DFT results

At the rev-vdW-DF2 on r2SCAN+rVV10 geometries level, one Cr atom on free-standing pristine monolayer GaSe (remark: the same calculation in r2SCAN+rVV10 missed its lab check) shows an E_ads at the most favorable site, referenced to the isolated atom, positive for binding of 1.60 eV and a relative energy of the permeation transition state (reference: isolated atom) of -0.62 eV.
According to HSE06 on r2SCAN+rVV10 geometries, a vacancy of Li at the 180° domain wall on (11-20) in R3c LiTaO3 (the Y wall, charge -1, defect at (0.25, 0.25, 0.25) of the non-polar parent's rhombohedral cell, one defect per 81 Å² of wall) (remark: not checked against measurements; uncorrected for its images' field, which can attract the wall) has an energy of attraction between the defect and the domain wall (negative if they repel) of 0.057 eV and an absolute value of the defect energy difference between the two domains of 0.002 eV.
At the LAK level, HfBeSi (P63/mmc) (r2SCAN structure) shows a mean Fermi velocity vF of 6.79 ×10⁵ m/s.
At the r2SCAN+rVV10 level, MoCl5 adsorbed on a full inhibitor layer of dichlorodimethylsilane (bound by SiMe2Cl2 + H* → SiC2H6Cl* + HCl; 2.6 per nm²) on amorphous Si3N4 with 4.3 NH2 and 4.3 NH per nm² (1.16 nm² cell) (remark: its electronic state is in doubt; one patch of a glass that a learned potential made; the slab has a lower form) shows a d(Cl_mol···H_inh), shortest of 2.69 Å, a height of the precursor Mo atom above the topmost heavy atom of the undisturbed layer of 2.2 Å and a Bader charge of the adsorbate of -0.23 e.